Computed values

Pb6S5Te (C2/m) | HISS | calculated maximum gap around the Fermi energy: 1.063 eV | calculated HOMO-LUMO gap: 1.063 eV
MgZn3STe3 (Pm) | LDA | calculated maximum gap around the Fermi energy: 0.437 eV | calculated HOMO-LUMO gap: 0.437 eV